dissociative ionization of gaseous CH3CF2CH3 into CH3CFCH3 + F⁺ + 2 e⁻ by electron impact, parent molecule: 2,2-difluoropropane by ωB97M-V//ωB97X-D3(BJ) -> 0 K thermochemical threshold energy 22.67 eV